Au5Ag(010) slab [Cmmm], 12.4 Å film by DFT-r2SCAN → average nearest-neighbor distance 2.890 angstrom, vertical distance between the film's topmost and bottommost nuclei 10.17 angstrom, closest atom–atom distance 2.883 angstrom
lanthanum fluorosulfide (LaSF) [Pnma], substitutional O on the F site, 1 in 8 by DFT-r2SCAN → net spin magnetisation per cell 1 Bohr magnetons, highest spin moment of any atom 0.343 Bohr magnetons